DFT results

PBE predicts that Hf substituting for Ti (10-fold site) in ZrTiGe2Si2 (P2) (16.7% Hf) has a N(E) within ~0.4 eV of E_F of 0.367 states/eV per atom.
PBE predicts that the (112̄0) surface of NiAg (P6̄m2) (5.5 Å film) has a surface formation energy of 1.10 J/m^2.
MACE-MPA-0 (machine-learned potential) gives the (112̄0) surface of CuPt-ordered InGaP₂ (6.0 Å film) a surface formation energy of 0.59 J/m^2.
HSE06@PBE predicts that a 2D slab of PbSnBr₄ (C2/m) (1 layer) has a computed electronic band gap of 3.06 eV.
PBE+D3(BJ) gives a Fe_Mo center (site 3 of 4) in Mo₄S₅Se₃ (P3m1) (1 in 12) a net μ_spin per cell of 1.998 Bohr magnetons and a largest atomic spin magnetic moment of 1.260 Bohr magnetons.
PET-OMat-S (machine-learned potential) gives Ga₄AlAs₅ (R3m) a wavenumber of the lowest-lying optical phonon at the Brillouin zone centre (negative if imaginary) of 42.59 cm⁻¹.
LDA predicts that CoNi3Si8 (Pmmm) has a N(E) within ~0.4 eV of E_F of 0.187 states/eV per atom.
PBEsol predicts that Fe₆Sn₃Si₂Ge (P6̄m2) has a crystal density of 7.558 g cm⁻³, a mean nearest-neighbor separation of 2.450 Å, a unit-cell edge length a of 5.048 Å, a unit-cell edge length c of 8.162 Å, an average distance d_avg from Ge to the 6 nearest atoms of 2.525 Å and an average distance d_avg from Si to the 6 nearest atoms of 2.463 Å.